Calculated properties

compound; space group; system; method; remark; result; lab value
AlB2-type MnB2; -; -; PBEsol+DMFT; -; "long-time d-shell moment in the paramagnet (maximum over sites) 1.806 μ_B; max. instantaneous d moment 2.500 μ_B"; -
Al3P2Sb; #44; neutral Va_P defect, 54-site supercell, all Δμ = 0 relative to the elemental phases; AM05; doubtful: it includes the strain energy of another functional's geometry; E_form 3.75 eV; -
Pd2Ga2Al; P-3m1; -; DFT (PBEsol); -; min. optical phonon freq. at Γ (imag. as negative) 115.8 cm⁻¹; -
rutile SnO2; P42/mnm; -; PBEsol+SOC; -; "calculated largest eigenvalue gap in the neighborhood of the Fermi level 1.080 eV; calculated electronic gap between occupied and empty levels 1.080 eV"; band gap 3.6 eV (n-type)
VMn2Zn; #123; neutral antisite vanadium on the zinc sublattice, periodic cell with 32 atoms; SOGGA; doubtful; "N(E) within ~0.4 eV of EF 0.671 states/eV per atom; spin polarisation near the Fermi level -20.96 %; net spin magnetisation per cell 24.74 μ_B; largest atomic spin magnetic moment 2.605 μ_B"; -
UO3(1 0 0) surface; #19; 7.8 Å thick; DFT (PBEsol); -; surface energy per unit area 0.65 J m-2; -
D022 WNi3(1 0 0) surface; -; 7.1 Å thick; HISS+SOC; doubtful: it includes the strain energy of another functional's geometry; surface energy per unit area 2.93 J m-2; -
AgRhSnS4; #74; neutral Va_Rh defect, 28-site supercell, all Δμ = 0 relative to the elemental phases; hybrid DFT (HSE06); doubtful: it includes the strain energy of another functional's geometry; E_form 6.25 eV; -
Ca2RhGeSn(0 1 0) surface; #12; 4.4 Å thick; PET-MAD-S 1.6 (machine-learned potential); -; surface energy per unit area 1.01 J m-2; -
Ga6NP3As2; #1; Se_P defect (site 1 of 3), substitution level 1/6; DFT (r2SCAN); -; "cell parameter a 3.848 angstrom; lattice constant b 6.600 angstrom; lattice parameter c 10.13 angstrom; mean dopant-site bond length (CN = 4) 2.549 angstrom; relative change in volume per atom 2.148 %"; -
MgYbGa4; #187; -; SevenNet-0 (machine-learned potential); -; formation enthalpy -0.39 eV per atom; -
CdCl2; #166; two-dimensional crystal, 5 layers thick; r²SCAN+D3(BJ); -; valence band maximum below the vacuum level 8.30 eV; -
Cu2GeS3; Imm2; Cl substituting for S (next to 3 Cu and 1 Ge), 1 in 15; MACE-MPA-0 (machine-learned potential); -; energy of substitution 0.19 eV; -
BeHg3Te4; #38; Au_Hg defect (site 2 of 2), substitution level 1/12; DFT (PBEsol); -; energy of substitution 0.52 eV; -
Zr2PtPdCu2In2; #115; neutral Va_In defect, periodic cell with 32 atoms; DFT (r2SCAN); -; "mean radial displacement of the defect's first coordination shell (positive outward) -0.652 angstrom; largest displacement magnitude among host-lattice atoms 1.291 angstrom"; -
YAgAl; #189; -; DFT (r2SCAN); -; calculated energy gap 0.00 eV; -
TlSe-type In0.5Ga0.5Te; -; Bi_Ga defect, substitution level 1/8; DFT (r2SCAN); -; "cell parameter a 8.551 angstrom; lattice parameter c 6.940 angstrom; mean dopant-site bond length (CN = 4) 2.996 angstrom; relative change in volume per atom 2.442 %"; -
cubic perovskite SrSiO3; -; Ce_Sr defect, substitution level 1/8; hybrid DFT (HSE06); -; calculated electronic gap between occupied and empty levels 0.000 eV; -
ZrNiSi; #139; -; DFT (r2SCAN); -; N(E) within ~0.2 eV of EF 0.641 states/eV per atom; -
Sn2PtS6; #148; -; HSE06+D3; -; calculated lowest direct band-gap energy E_dir 2.790 eV; -
TaRh; -; (001) slab, t_film ≈ 11 Å, surface ∥ parent {0001}_hex; DFT-LDA; -; N(E) within ~0.2 eV of EF 0.871 states/eV per atom; -
Ba8Ca; I4/mmm; (100) surface, 6.4 Å film; DFT (r2SCAN); -; surface energy per unit area 0.39 J m-2; -
Fe2Nb2O7(1 1 0) surface; #12; 10.0 Å thick; DFT (PBEsol); -; E_vac − E_CBM 4.43 eV; -
ordered In0.25Ga0.75P0.25As0.75(0 1 0) surface; #1; 6.0 Å thick; hybrid DFT (HSE06); -; calculated energy gap 0.93 eV; -